harmonic transition-state theory on RPBE//rev-vdW-DF2 gives the reaction cyclo[C(CHCH2)CCHCHCH]* → cyclo[C(CHCH2)CCCHCH]* + H* on Al-terminated NiAl(100) a log₁₀ of the forward rate constant kf (s⁻¹) at 200 °C of 0.9, a log₁₀ of the forward rate constant kf (s⁻¹) at 300 °C of 3.1, a log₁₀ of the forward rate constant kf (s⁻¹) at 400 °C of 4.6 and a log10 of the reverse rate constant in s⁻¹ at 300 °C, per site at unit coverages of 2.7.